## MnZn3 (I4/mmm)
r2SCAN results
magnetic moment: 0.00 μB/atom

## ZnRhTeO6 (P-31c)
HSE06 results
computed Eg: 0.69 eV

## Ba2Cd2O2TeSe (P3m1)
r²SCAN+rVV10 results
ab-plane effective electron mass: 0.20 m₀
electron effective mass along the c axis: 0.55 m₀

## CsRuInH6 (P312)
r2SCAN results
Cs 5p orbital occupancy per atom: 6.0
band center ε_5p − E_VBM of occupied Cs states: -8.64 eV
Ru 4d orbital occupancy per atom: 7.5
band center ε_4d − E_VBM of occupied Ru states: -1.37 eV
In 5s orbital occupancy per atom: 1.0
band center ε_5s − E_VBM of occupied In states: -5.10 eV

## Li7US6 (R3)
r²SCAN shifted to the HSE06 gap results
E_onset (direct absorption, α = 1/μm): 3.61 eV
computed blueshift of the absorption onset from the bandgap: 0.64 eV
E_onset (direct absorption, α = 10/μm): 3.68 eV
optical absorption coefficient for vertical transitions at a wavelength of 589 nm: 0.00 per μm
ideal solar cell efficiency for a 0.5 μm thick absorber with direct absorption only: 1.4 %

## TlCrTe2 (P-3m1)
r²SCAN+rVV10 results
remark: metallic, and in good metals electrons carry most of the heat
κe at room temperature (Wiedemann–Franz, PBEsol): 4.9 W/m·K
ratio of bulk modulus to shear modulus: 1.97
longitudinal wave velocity: 3.15 km s⁻¹
shear sound velocity: 1.73 km s⁻¹
mean acoustic wave velocity: 1.93 km s⁻¹
Debye temperature TD: 188 K
κph,min: 0.40 W/m·K

## C7H14O6P2 (C2/c)
r²SCAN+rVV10 results
V/N: 9.0 Å3/atom

## CaSiF6·2H2O (P2_1/c)
r2SCAN results
computed Eg: 7.60 eV